- Ba2C3 in C2/m, N on C's site: a hydrogen-like model (on r2SCAN+rVV10's band mass) (remark: a hydrogen-like estimate) dopant donor level below the CBM 0.02 eV, energy separation between the deepest defect level and the nearest band edge 0.02 eV
- ordered CdSe0.25S0.75 in Pmn2_1, Cl_S: a hydrogen-like model (on r2SCAN's band mass) (remark: a hydrogen-like estimate) dopant donor level below the CBM 0.03 eV, energy separation between the deepest defect level and the nearest band edge 0.03 eV
- Ruddlesden-Popper Ba2ZrO4 in I4/mmm, La_Ba: r2SCAN, against HSE06's band edges (remark: with a trapped carrier that spread in a larger cell) dopant donor level below the CBM 0.02 eV, energy separation between the deepest defect level and the nearest band edge 0.02 eV
- NaNbO3 in P2_12_12_1, F_O: a hydrogen-like model (on r2SCAN's band mass) (remark: a hydrogen-like estimate) dopant donor level below the CBM 0.00 eV, energy separation between the deepest defect level and the nearest band edge 0.00 eV
- CdInAlGeP4 in I-4, Si_Al: a hydrogen-like model (on r2SCAN's band mass) (remark: a hydrogen-like estimate) dopant donor level below the CBM 0.02 eV, energy separation between the deepest defect level and the nearest band edge 0.02 eV
- CaTaO2N in P2_12_12_1, F_O: a hydrogen-like model (on r2SCAN's band mass) (remark: a hydrogen-like estimate) dopant donor level below the CBM 0.00 eV, energy separation between the deepest defect level and the nearest band edge 0.00 eV
- AgHF2 in P4/mbm, Cd_Ag: a hydrogen-like model (on r2SCAN's band mass) (remark: a hydrogen-like estimate) dopant donor level below the CBM 0.04 eV, energy separation between the deepest defect level and the nearest band edge 0.04 eV